According to PBE, a Ga substitutional on Si (GaSi) (next to 2 Ge and 2 Si) in GeSi5 (#44) (site fraction 1/25) has a unit-cell edge length a of 3.897 Å, a b lattice parameter of 11.69 Å, a c lattice constant of 5.534 Å, an average of the 4 shortest interatomic distances from the doping site of 2.428 Å and a volume change per atom of 0.472 %.
According to PBE, NiSi2 (R-3m) (under -2% of biaxial strain in the (111) plane) has a unit-cell edge length a of 3.772 Å and a c lattice constant of 9.594 Å.
According to PBE+D3(BJ), TiSnS4 (#12) has a unit-cell edge length a of 12.68 Å, a b lattice parameter of 3.523 Å, a c lattice constant of 6.244 Å, a ρ_calc of 3.989 g/cm3, a mean nearest-neighbour (NN) spacing of 2.467 Å and a conventional unit-cell parameter β of 118.4 °.
At the PBE level, a Se substitutional on P (SeP) in Ga3NPAs (#156) (site fraction 1/4) shows a unit-cell edge length a of 3.782 Å, a c lattice constant of 9.282 Å, an average of the 4 shortest interatomic distances from the doping site of 2.522 Å and a volume change per atom of 2.685 %.
According to r2SCAN, K2PdCl4 (#123) has a unit-cell edge length a of 7.062 Å and a c lattice constant of 4.080 Å. Experimentally, it has a = 7.054, c = 4.108 Å (tetragonal).
According to PBE, NbW2Mo3 (#35) has a unit-cell edge length a of 3.187 Å, a b lattice parameter of 4.517 Å, a c lattice constant of 13.55 Å, a ρ_calc of 12.74 g/cm3, a mean nearest-neighbour (NN) spacing of 2.738 Å and a closest atom–atom distance of 2.718 Å.
At the PBE level, Hf4AlN3 (#194) shows a unit-cell edge length a of 3.196 Å and a c lattice constant of 24.82 Å.
According to PBE, Ti3CN2 (#164) has a unit-cell edge length a of 3.026 Å and a c lattice constant of 7.408 Å.